First-principles data

Q: What does MACE-MPA-0 (machine-learned potential) give for AlYSi2 (10-11) (#164) (10.1 Å film)?
A: The surface energy is 1.36 J/m2.

Q: What does HSE06 give for the (010) surface of Mn2TiS4 (C2/m) (8.2 Å film) (remark: doubtful: it includes the strain energy of another functional's geometry)?
A: The surface energy is 0.10 J/m2.

Task: estimate the r²SCAN result for Bi2MnMgS4Cl2 (010) (#12) (3.8 Å film) (remark: not the ground state).
Answer: surface energy 0.29 J/m2

Task: estimate the LDA result for Mo2VB2 (101) (#127) (8.2 Å film) (remark: doubtful: it includes the strain energy of another functional's geometry).
Answer: surface energy 4.07 J/m2

Q: What does HSE06 give for the (100) surface of LaPt2Ge (Pnma) (3.8 Å film) (remark: doubtful: it includes the strain energy of another functional's geometry)?
A: The surface energy is 1.22 J/m2.

Q: What does MS-B86bl give for the (11-20) surface of MgLaAg2 (P63/mmc) (9.6 Å film) (remark: doubtful: it includes the strain energy of another functional's geometry)?
A: The surface energy is 0.85 J/m2.

Q: What does PET-OMAD-S (machine-learned potential) give for ordered Cd0.8Zn0.2S (100) (#44) (8.1 Å film)?
A: The surface energy is 0.41 J/m2.

Q: What does PET-MAD-S 1.6 (machine-learned potential) give for PdMoTi2 (110) (#225) (11.0 Å film)?
A: The surface energy is 2.54 J/m2.

Q: What does PBEsol give for Ga2CuBa8 (001) (#12) (15.0 Å film)?
A: The surface energy is 0.48 J/m2.

Task: estimate the PET-OMAD-S (machine-learned potential) result for Zn4Pt5Sc (110) (#123) (4.1 Å film).
Answer: surface energy 1.56 J/m2

Task: estimate the SOGGA result for CoYGe2 (001) (#63) (6.1 Å film) (remark: doubtful: it includes the strain energy of another functional's geometry).
Answer: surface energy 1.46 J/m2

Task: estimate the r²SCAN result for the (010) surface of CaYCuTe3 (P21/m) (8.4 Å film).
Answer: surface energy 0.62 J/m2

Q: What does r²SCAN give for AlCoIrTi (110) (#99) (6.4 Å film)?
A: The surface energy is 1.90 J/m2.

Task: estimate the r²SCAN result for ZnRhSr2 (11-20) (#160) (8.6 Å film).
Answer: surface energy 0.69 J/m2

Q: What does SevenNet-l3i5 (machine-learned potential) give for the (11-20) surface of O3-NaTiS2 (R-3m) (3.5 Å film)?
A: The surface energy is 0.34 J/m2.

Q: What does r²SCAN give for CuMn4Ti5 (101) (#123) (11.6 Å film) (remark: doubtful)?
A: The surface energy is 1.82 J/m2.

Q: What does optB88-vdW give for the (001) face of Li2O (dilithium oxide) (#136) (9.2 Å film) (remark: doubtful: it includes the strain energy of another functional's geometry)?
A: The surface energy is 1.40 J/m2.

Q: What does r²SCAN give for Al3Co2Ti3 (10-10) (#189) (17.4 Å film)?
A: The surface energy is 2.57 J/m2.

Q: What does HSE06 give for TlBaAs (11-20) (#156) (9.2 Å film) (remark: doubtful: it includes the strain energy of another functional's geometry)?
A: The surface energy is 0.41 J/m2.

Task: estimate the MACE-MPA-0 (machine-learned potential) result for the (110) surface of Ta2Se3 (P21/m) (5.9 Å film).
Answer: surface energy 0.32 J/m2

Q: What does MACE-MPA-0 (machine-learned potential) give for Ti3Ge (100) (#63) (9.0 Å film)?
A: The surface energy is 2.13 J/m2.

Q: What does PBEsol give for fluorite-type radium difluoride (110) (11.2 Å film)?
A: The surface energy is 0.41 J/m2.

Task: estimate the r²SCAN result for SnKH (100) (#40) (7.0 Å film).
Answer: surface energy 0.32 J/m2

Q: What does PET-OMat-S (machine-learned potential) give for the (10-10) surface of MgIr2Sn2 (P-3m1) (11.6 Å film)?
A: The surface energy is 1.37 J/m2.

Task: estimate the MS-B86bl result for AgPdSrAs2 (100) (#129) (6.6 Å film) (remark: doubtful: it includes the strain energy of another functional's geometry).
Answer: surface energy 0.81 J/m2

Q: What does MACE-MPA-0 (machine-learned potential) give for GaSc4C2Sb (11-20) (#187) (5.0 Å film)?
A: The surface energy is 1.32 J/m2.

Q: What does PET-OMAD-S (machine-learned potential) give for Bi2AgPt (10-10) (#164) (11.5 Å film)?
A: The surface energy is 0.63 J/m2.

Task: estimate the PBEsol result for SnZn2Au8 (100) (#12) (21.2 Å film).
Answer: surface energy 1.10 J/m2

Task: estimate the AM05 result for the (110) surface of TaCu (P4/nmm) (7.9 Å film) (remark: doubtful: it includes the strain energy of another functional's geometry).
Answer: surface energy 2.64 J/m2

Q: What does vdW-DF-cx give for AlIr2TaSr (100) (#119) (8.4 Å film) (remark: doubtful: it includes the strain energy of another functional's geometry)?
A: The surface energy is 1.89 J/m2.

Task: estimate the MACE-MPA-0 (machine-learned potential) result for AgCsTeS3 (001) (#14) (8.2 Å film).
Answer: surface energy 0.20 J/m2

Q: What does PBEsol give for NiCoSrP2 (100) (#119) (7.6 Å film)?
A: The surface energy is 1.09 J/m2.